Within HSE06 hybrid DFT, zinc-blende SiGe (F-43m) is found to have a theoretical bandgap of 1.2 eV. When Si0.5Ge0.5 (alloy, amorphous) is measured, the optical gap is 1.43 eV (film, hydrogenated a-Si,Ge:H, about 50 at.% Ge, magnetron sputtered, Tauc plot). TlCl (Fm-3m) was studied in HSE06 hybrid DFT, where its theoretical bandgap equals 3.2 eV. Measurements on TlCl (cubic, Pm-3m) find a band gap of 3.2 eV. Within DFT (PBEsol), Mg2SbBr (R-3m) is found to have a theoretical bandgap of 0.0 eV. Within DFT (PBE), PtNiAsI (P3m1) is found to have a theoretical bandgap of 0.0 eV. Within HSE06@PBE, HfGe2SiO8 (P2) is found to have a theoretical bandgap of 4.5 eV. Within DFT-LDA, a freestanding sheet of TiCoO2Br2 (uniaxially strained in-plane by +1%, normal to a shortest lattice vector) is found to have a theoretical bandgap of 0.0 eV. LaY2AlO6 (P3m1) (on the lattice of LaY2ScO6) was studied in HSEsol, where its theoretical bandgap equals 4.3 eV. Within GFN1-xTB (tight binding), Mo2SSe3 (P3m1) (remark: doubtful: it relaxed to a cell whose proportions differ from the given one's by over 8%) is found to have a theoretical bandgap of 0.8 eV. Within HSE06@PBE, Lu2La2N3F3 (Pm) is found to have a theoretical bandgap of 2.3 eV. Within DFT (PBEsol), ZrPbO3 (Amm2) is found to have a theoretical bandgap of 2.6 eV. Zn5Mg3O8 (P3m1) (under uniaxial strain of +1% in the [1-100] direction) was studied in mBJ, where its theoretical bandgap equals 2.9 eV. Within optB88-vdW, Na3As (Fm-3m) is found to have a theoretical bandgap of 0.2 eV. Within DFT (PBE), VGaO4 (Pmc21) (under biaxial strain of -3% in the (001) plane) is found to have a theoretical bandgap of 1.5 eV. tetragonal WO3 (P4/ncc) was studied in HSE06@PBE, where its theoretical bandgap equals 2.8 eV. In the lab, WO3 (P21/c) shows a band gap of 2.8 eV (n-type). Within PW91, GeSi2O6 (C222) (pressurized to 9 GPa) is found to have a theoretical bandgap of 4.9 eV. Within PBEsol0, cubic TiBaO3 (shear strain of +2.25% between the [001] and [110] directions) is found to have a theoretical bandgap of 3.7 eV. Experimentally, unstrained TiBaO3 (Pm-3m) has a band gap of 3.41 eV (thermal gap from high-temperature equilibrium conductivity (above 600 C), conductivity minimum vs PO2). Within DFT-LDA, TiSSe (P63mc) (at the lattice parameters of SnSSe) (remark: doubtful: the gap is so narrow that the bands may be crossed or inverted) is found to have a theoretical bandgap of 0.0 eV. Within GW (G₀W₀@PBE), cubic SnSrO3 (Pm-3m) is found to have a theoretical bandgap of 2.3 eV. When SnSrO3 (Pnma) is measured, the band gap is 4.0 eV (approximate value). Hf2GeTiO8 (Pmm2) (at the lattice parameters of Hf2ZrTiO8) was studied in DFT (PBEsol), where its theoretical bandgap equals 1.0 eV. Al2CS (P3m1) was studied in GW (G₀W₀@LDA), where its theoretical bandgap equals 2.4 eV. Within HSE06@PBE, HgCd5S5Se (P3m1) (pressurized to 0.5 GPa) is found to have a theoretical bandgap of 1.3 eV. cuprite Cu2O was studied in LDA (VWN), where its theoretical bandgap equals 0.7 eV. Experiment gives it a band gap of 2.06 eV (cuprite). Within DFT (PBE), rock-salt ZnO (Fm-3m) (remark: doubtful) is found to have a theoretical bandgap of 0.8 eV. As measured, ZnO (hexagonal, P63mc) has a band gap of 3.35 eV. Within PBEsol+U, LiLaVO4 (P4/nmm) (spins alternating (100) planes) is found to have a theoretical bandgap of 0.8 eV.